First-principles data

[DFT (PBE)] ordered Ge0.5Si0.5O2 (C2221, no. 20), neutral F interstitial (F_i), supercell size: 24 atoms: maximum host-atom displacement = 0.738 Å
[DFT (PBEsol)] delta-MoN (P63mc), neutral H interstitial, 32-atom cell: maximum host-atom displacement = 0.098 Å